DFT results

orthorhombic TlBiI4 [Cmmm]; PBE; mean electron mass: 0.30 m_e